Formula	Case	Theory	Remark	Result
a-In-Ga-O (cation ratio In:Ga = 1:5)	O atom (bonded to 3 Ga at 1.89 to 1.94 Å), defect-free, quenched sample 1	r2SCAN	such values missed their lab check; a learned potential made the glass	quadrupole coupling C_Q of ¹⁷O 4.36 MHz; field-gradient asymmetry η 0.27
amorphous oxide with a metal composition of In:Ga:Zn = 1:1:4	O atom (of a hydroxyl; neighbours Zn at 2.01 Å (which has 4 O), Zn at 2.02 Å (4 O), Zn at 2.17 Å (4 O); H at 0.974 Å; 0.97 Å from the defect) at an O vacancy holding two H (charge +2; as one H on metal and a hydroxyl; the missing O was bonded to 1 Ga and 2 Zn; nearest metals Ga at 1.8 Å, Zn at 1.9 Å, Zn at 2.9 Å, Ga at 3.3 Å and Zn at 3.4 Å)	HSE06 on r2SCAN geometries	such values missed their lab check; a learned potential made the glass	quadrupole coupling C_Q of ¹⁷O -5.58 MHz; field-gradient asymmetry η 0.24
amorphous In-Ga oxide (In:Ga = 1:2)	O atom (bonded to 1 In and 2 Ga; 2.94 Å from the defect) at an O vacancy holding two H (charge +2; as one H on metal and a hydroxyl; the missing O was bonded to 1 In and 2 Ga; nearest metals Ga at 1.8 Å, In at 2.1 Å, Ga at 2.2 Å, In at 3.3 Å and Ga at 3.6 Å)	r2SCAN	such values missed their lab check; a learned potential made the glass; the structure isn't a minimum in HSE06	quadrupole coupling C_Q of ¹⁷O 4.42 MHz; field-gradient asymmetry η 0.69
InGaZnO₄ with an amorphous structure	O atom (bonded to 1 Ga and 3 Zn; 3.75 Å from the defect) at interstitial H (charge -1; as a hydroxyl; nearest metals Ga at 2.4 Å, Ga at 2.4 Å, Zn at 2.6 Å, Zn at 3.1 Å and Zn at 3.1 Å)	r2SCAN	such values missed their lab check; a learned potential made the glass; metals trap two of the electrons, and in HSE06 such forms are almost never as stable as charge +1; includes a lasting rearrangement of the glass	quadrupole coupling C_Q of ¹⁷O -2.49 MHz; field-gradient asymmetry η 0.52
amorphous oxide with a metal composition of In:Ga:Zn = 4:2:3	O atom (bonded to 2 In and 2 Zn; 2.51 Å from the defect) at interstitial H (charge +1; as a hydroxyl; nearest metals Ga at 2.4 Å, Zn at 2.5 Å, In at 2.5 Å, Zn at 2.7 Å and In at 2.7 Å)	LAK on r2SCAN geometries	such values missed their lab check; a learned potential made the glass	quadrupole coupling C_Q of ¹⁷O -1.37 MHz
amorphous oxide with a metal composition of In:Ga:Zn = 2:1:1	O atom (neighbours Ga at 1.80 Å (which has 4 O), Zn at 1.96 Å (4 O), In at 2.12 Å (6 O); 3.21 Å from the defect) at interstitial H (charge -1; as H on metal; nearest metals Zn at 1.6 Å, In at 1.8 Å, In at 3.2 Å, In at 3.4 Å and Ga at 3.5 Å)	r2SCAN	such values missed their lab check; a learned potential made the glass; usually not the lowest form at this charge; includes a lasting rearrangement of the glass	quadrupole coupling C_Q of ¹⁷O 4.63 MHz; field-gradient asymmetry η 0.76
a-In-Zn-O (cation ratio In:Zn = 1:1)	O atom (bonded to 1 In and 2 Zn; to 1 In and 3 Zn without the defect; 2.77 Å from the defect) at an O vacancy (charge +2; the missing O was bonded to 3 In and 1 Zn; nearest metals Zn at 2.1 Å, In at 2.4 Å, In at 2.6 Å, In at 2.7 Å and Zn at 2.8 Å)	LAK on r2SCAN geometries	such values missed their lab check; a learned potential made the glass	quadrupole coupling C_Q of ¹⁷O 3.12 MHz
a-In-Zn-O (cation ratio In:Zn = 1:5)	O atom (of a hydroxyl; neighbours Zn at 2.01 Å (which has 4 O), Zn at 2.08 Å (5 O), In at 2.25 Å (5 O); H at 0.991 Å; 0.99 Å from the defect) at interstitial H (charge +1; as a hydroxyl; nearest metals Zn at 2.4 Å, In at 2.8 Å, Zn at 2.8 Å, Zn at 2.8 Å and In at 2.9 Å)	LAK on r2SCAN geometries	such values missed their lab check; a learned potential made the glass; includes a lasting rearrangement of the glass	quadrupole coupling C_Q of ¹⁷O -4.82 MHz; field-gradient asymmetry η 0.25
Ga₂O₃ with an amorphous structure	O atom (bonded to 3 Ga; 3.33 Å from the defect) at interstitial H (charge -1; as a hydroxyl; nearest metals Ga at 2.4 Å, Ga at 2.7 Å, Ga at 3.6 Å, Ga at 3.7 Å and Ga at 3.7 Å)	LAK on r2SCAN geometries	such values missed their lab check; a learned potential made the glass; metals trap two of the electrons, and in HSE06 such forms are almost never as stable as charge +1; the sign means little, as η is near 1	quadrupole coupling C_Q of ¹⁷O 4.26 MHz
a-Ga-Zn-O (cation ratio Ga:Zn = 1:2)	O atom (bonded to 2 Ga and 1 Zn; 3.55 Å from the defect) at an O vacancy (charge +2; the missing O was bonded to 1 Ga and 2 Zn; nearest metals Zn at 2.5 Å, Zn at 2.5 Å, Ga at 2.9 Å, Ga at 3.1 Å and Ga at 3.4 Å)	HSE06 on r2SCAN geometries	such values missed their lab check; a learned potential made the glass; includes a lasting rearrangement of the glass	quadrupole coupling C_Q of ¹⁷O 5.79 MHz
amorphous oxide with a metal composition of In:Ga:Zn = 2:2:1	O atom (bonded to 1 In and 2 Ga; 3.74 Å from the defect) at interstitial H (charge -1; as H on metal; nearest metals Ga at 1.8 Å, In at 1.9 Å, Ga at 2.8 Å, In at 3.1 Å and In at 3.3 Å)	r2SCAN	such values missed their lab check; a learned potential made the glass; usually not the lowest form at this charge	quadrupole coupling C_Q of ¹⁷O 5.58 MHz; field-gradient asymmetry η 0.20
a-In-Zn-O (cation ratio In:Zn = 2:1)	O atom (bonded to 5 In; 3.69 Å from the defect) at interstitial H (charge -1; as a hydroxyl; nearest metals Zn at 2.5 Å, Zn at 2.6 Å, In at 2.6 Å, In at 2.6 Å and In at 2.8 Å)	r2SCAN	such values missed their lab check; a learned potential made the glass; it may ionize in a larger cell; metals trap two of the electrons, and in HSE06 such forms are almost never as stable as charge +1; includes a lasting rearrangement of the glass	quadrupole coupling C_Q of ¹⁷O 3.18 MHz; field-gradient asymmetry η 0.67
a-Ga-Zn-O (cation ratio Ga:Zn = 1:1)	O atom (bonded to 1 Ga and 2 Zn; 2.82 Å from the defect) at interstitial H (charge -1; as H on metal; nearest metals Zn at 1.6 Å, Ga at 2.6 Å, Zn at 2.6 Å, Zn at 3.0 Å and Ga at 3.1 Å)	LAK on r2SCAN geometries	such values missed their lab check; a learned potential made the glass; usually not the lowest form at this charge	quadrupole coupling C_Q of ¹⁷O 3.95 MHz
amorphous oxide with a metal composition of In:Ga:Zn = 5:1:6	O atom (bonded to 2 In and 2 Zn; 3.17 Å from the defect) at interstitial H (charge -1; as H on metal; nearest metals Zn at 1.7 Å, Zn at 1.7 Å, Ga at 2.8 Å, Zn at 3.0 Å and In at 3.1 Å)	HSE06 on r2SCAN geometries	such values missed their lab check; a learned potential made the glass; usually not the lowest form at this charge; the sign means little, as η is near 1	quadrupole coupling C_Q of ¹⁷O 2.42 MHz
In₂O₃ with an amorphous structure	O atom (bonded to 4 In at 2.09 to 2.35 Å), defect-free, quenched sample 3	HSE06 on r2SCAN geometries	such values missed their lab check; a learned potential made the glass	quadrupole coupling C_Q of ¹⁷O -3.89 MHz
amorphous In-Ga-Zn oxide (In:Ga:Zn = 1:3:6)	O atom (bonded to 1 In, 1 Ga and 1 Zn; 2.96 Å from the defect) at interstitial H (charge -1; as a hydroxyl; nearest metals Ga at 2.3 Å, Zn at 2.4 Å, Zn at 2.5 Å, Zn at 2.6 Å and Zn at 2.6 Å)	HSE06 on r2SCAN geometries	such values missed their lab check; a learned potential made the glass; metals trap two of the electrons, and in HSE06 such forms are almost never as stable as charge +1; includes a lasting rearrangement of the glass	quadrupole coupling C_Q of ¹⁷O 6.89 MHz